Calculated properties

HgGeS3 (No. 2) / r²SCAN with spin–orbit coupling / SOC-induced valence-band spin splitting 0.00 meV / valence-band spin-splitting coefficient α 0.00 eV Å / conduction-band spin splitting 0.00 meV / linear spin-splitting coefficient of the conduction band 0.00 eV Å
LaErPdTe3 (P21/m) / r²SCAN+rVV10 (remark: 4f levels left out) / calculated band gap with SOC 0.00 eV